## Sr<sub>2</sub>CdBr<sub>6</sub> (space group P-3, trigonal)
r²SCAN+rVV10 shifted to the HSE06 gap results
refractive index at long wavelengths: 1.97
electronic permittivity: 3.89
refractive index at 589 nm: 2.03
birefringence at long wavelengths: 0.059
birefringence at 589 nm: 0.069
Abbe number: 25

## Rb<sub>4</sub>VBr<sub>6</sub> (space group R-3c, rhombohedral)
r²SCAN+U+rVV10 results
formation energy: -1.79 eV per atom

## Zr6CuP2 (space group P-62m)
DFT-r2SCAN results
mean Bader charge (Zr): 0.97 e
mean Bader charge (Cu): -1.86 e
mean Bader charge (P): -1.98 e

## LaMg<sub>3</sub>Cu<sub>8</sub> (space group R3m, rhombohedral)
DFT-r2SCAN results
width of hyperbolic range: 0.00 eV
mean interband ε2 from 800 to 2500 nm: 61

## Sc<sub>2</sub>CrAuC (space group P4/mmm, tetragonal)
DFT-r2SCAN results
field gradient Vzz (Sc): -7.48 ×10²¹ V/m²
field gradient's asymmetry (Sc): 0.14
quadrupole coupling size (Sc): 39.8 MHz
highest NQR line (Sc): 8.51 MHz
field gradient Vzz (Cr): -15.2 ×10²¹ V/m²
field gradient's asymmetry (Cr): 0.00

## La<sub>2</sub>Rh<sub>5</sub>As<sub>2</sub> (space group P4/mmm, tetragonal)
DFT-r2SCAN results
width of hyperbolic range: 0.00 eV
mean interband ε2 from 800 to 2500 nm: 47

## CrP4O12 (space group P-1)
DFT-HSE06 results
sizes of the largest moments within atomic spheres (Cr): 2.45 μB
sizes of the largest moments within atomic spheres (O): 0.36 μB

## Ca<sub>5</sub>Ta<sub>4</sub>O<sub>15</sub> (space group P-3c1, trigonal)
r²SCAN shifted to the HSE06 gap results
refractive index at 589 nm (across c): 2.09
refractive index at 589 nm (along c): 2.02

## NiCo(TeO<sub>3</sub>)<sub>2</sub> (space group C2, monoclinic)
r²SCAN+U results
elastic constant (C46): 2.1 GPa

## Mn2OF2 (space group P1)
r²SCAN+U results
formation energy: -2.51 eV per atom

## Co<sub>3</sub>(BO<sub>3</sub>)(PO<sub>4</sub>) (space group Cm, monoclinic)
r²SCAN+U results
hole mass (at 11° from a): 7.1 m_e
hole mass (along b): 27 m_e
hole mass (at 11° from the normal to the ab plane): 29 m_e

## NaAuNpTe3 (space group Cmcm)
DFT-HSE06 results
calculated band gap: 0.77 eV